{"formula": "Cr1 Na2 Sc1 Se4", "sg": "P2/m", "case": "S substitutional on Se (next to 1 Cr, 3 Na and 2 Sc), 1 in 16", "xc": "PBEsol+DMFT", "largest paramagnetic-state d-shell local moment at long times [μ_B]": 3.296, "max. instantaneous d moment [μ_B]": 3.487}